Calculated properties

VNa<sub>3</sub>O<sub>3</sub>S (R3c, no. 161), n-type carriers by r2SCAN + SOC (remark: The electrons are so heavy that they may hop rather than move in bands, which the calculation assumes) -> S (900 K, doping 1e+18 cm⁻³) -858 μV/K, S (900 K, doping 1e+19 cm⁻³) -659 μV/K, S (900 K, doping 1e+20 cm⁻³) -461 μV/K, S (900 K, doping 1e+21 cm⁻³) -261 μV/K